1. KBaSb (F-43m): DFT-r2SCAN unit-cell edge length a 8.247 Å, mass density 3.531 g/cm^3, average nearest-neighbour interatomic distance 3.571 Å, average distance between Sb and its 8 nearest neighbours 3.571 Å
2. Li4HfS4 (I-42m): PBEsol+SOC CBM effective mass 0.69 mₑ
3. BaCu2TiTe3Se (P1): r²SCAN+D3(BJ)-ATM hole conductivity effective mass (directional harmonic mean) 0.423 mₑ
4. MgInAlSe4 (I-4), biaxial ε∥ = +1.5%, (110) plane: DD-RSH-CAM computed band gap Eg 3.27 eV